DFT results

Task: estimate the r²SCAN result for InBN2 in #8.
Answer: shortest N nearest-neighbour distance 1.471 angstrom and largest N–ligand distance in the first coordination shell 1.535 angstrom

Task: estimate the PBEsol result for InAl2N3 in #8.
Answer: shortest N nearest-neighbour distance 1.842 angstrom and largest N–ligand distance in the first coordination shell 2.155 angstrom

Q: What does PBE give for ScIn7N8 in #12?
A: The shortest N nearest-neighbour distance is 2.288 angstrom and the largest N–ligand distance in the first coordination shell is 2.370 angstrom.

Task: estimate the PBE result for GeSi5N8 in #6.
Answer: shortest N nearest-neighbour distance 1.725 angstrom and largest N–ligand distance in the first coordination shell 1.846 angstrom

Q: What does PBEsol give for Ga3P2N in #9?
A: The shortest N nearest-neighbour distance is 1.977 angstrom and the largest N–ligand distance in the first coordination shell is 2.032 angstrom.

Q: What does r²SCAN give for YInN2 in #11?
A: The shortest N nearest-neighbour distance is 2.302 angstrom and the largest N–ligand distance in the first coordination shell is 2.473 angstrom.

Task: estimate the PBE result for Sc3InN4 in C2/m.
Answer: shortest N nearest-neighbour distance 2.217 angstrom and largest N–ligand distance in the first coordination shell 2.343 angstrom

Q: What does PBEsol give for Sn2Ge3SiN8 in #8?
A: The shortest N nearest-neighbour distance is 1.892 angstrom and the largest N–ligand distance in the first coordination shell is 2.133 angstrom.

Q: What does PBEsol give for MgGeN2 (magnesium germanium nitride) in #156 (-2.25% biaxial strain parallel to (0001)) (remark: doubtful)?
A: The shortest N nearest-neighbour distance is 1.767 angstrom.

Q: What does PBEsol give for SiGe2N4 in #11?
A: The shortest N nearest-neighbour distance is 1.730 angstrom and the largest N–ligand distance in the first coordination shell is 1.856 angstrom.

Q: What does PBEsol give for Hf2Ti2NbN5 in #8?
A: The shortest N nearest-neighbour distance is 2.088 angstrom and the largest N–ligand distance in the first coordination shell is 2.292 angstrom.

Task: estimate the PBE result for GeSi2N4 in #11.
Answer: shortest N nearest-neighbour distance 1.740 angstrom and largest N–ligand distance in the first coordination shell 1.865 angstrom

Q: What does PBE give for In2GaAlN4 in #6?
A: The shortest N nearest-neighbour distance is 1.900 angstrom and the largest N–ligand distance in the first coordination shell is 2.205 angstrom.

Task: estimate the PBEsol result for AgAu2N in #123 ((001)-plane biaxial strain: +1%, cell clamped out of plane) (remark: doubtful).
Answer: shortest N nearest-neighbour distance 2.114 angstrom

Q: What does PBEsol give for YInGaN3 in C2/m?
A: The shortest N nearest-neighbour distance is 2.139 angstrom and the largest N–ligand distance in the first coordination shell is 2.521 angstrom.

Task: estimate the PBE result for HfSnGeSi3N8 in #6.
Answer: shortest N nearest-neighbour distance 1.694 angstrom and largest N–ligand distance in the first coordination shell 2.065 angstrom